Computed values

formula, method, remark, result
rhombohedral PrAlO3(11-20)/cubic CdSe(110) interface, r2SCAN+rVV10 with HSE06 band edges, 4f levels left out, valence offset (film less substrate) -1.96 eV; conduction offset (film less substrate) 2.09 eV
Pt(111)/Y2SiO5(−111), r2SCAN+rVV10, -, spacing 2.10 Å